| compound | symmetry | theory | remark | ΔH_f [eV atom⁻¹] | experimental value |
|---|---|---|---|---|---|
| YAl3N4 | Pm-3m, no. 221 | PET-MAD-S 1.6 (machine-learned potential) | - | -1.15 | - |
| TaSbO5 | I4mm | GGA-PBE | - | -1.70 | - |
| SrNi2As2 | P4/nmm | optB88-vdW | - | -0.68 | - |
| Cd2SnGeAs4 | Aem2 | GGA-PBEsol | - | -0.03 | - |
| ordered In0.75Al0.25 | P4/mmm, no. 123 | GGA-PBE | - | 0.09 | - |
| Ag2InGaTe4 | Aem2, no. 39 | LDA | - | -0.17 | - |
| NiPbC | F-43m, no. 216 | GGA-PBE | - | 1.52 | - |
| Ru4HfTaSi4 | P4/mmm, no. 123 | SCAN | - | -0.57 | - |
| Sc2VS4Cl2 | I4/mmm, no. 139 | GGA-PBE | - | -1.34 | - |
| CdCuO2 | P4/mmm | GGA-PBEsol | - | -0.75 | - |
| FePt6C3 | Cm | GGA-PBE | - | 0.48 | - |
| Li2BiNbO6 | R-3 | GGA-PBEsol | doubtful: it includes the strain energy of another functional's geometry | -1.93 | - |
| Nd3CoB4 | Immm | GGA-PBE | - | -0.01 | - |
| ordered W0.5Mo0.5O3 | Pmma, no. 51 | GGA-PBE | doubtful: it includes the strain energy of another functional's geometry | -2.01 | - |
| potassium hexachlorostannate (K2SnCl6) | Fm-3m, no. 225 | SevenNet-l3i5 (machine-learned potential) | - | -1.50 | formation enthalpy -1518 kJ/mol (single crystal, 298 K) |
| ordered Hf0.5Zr0.5Se2 | Cmmm, no. 65 | PET-MAD-S 1.6 (machine-learned potential) | - | -1.43 | - |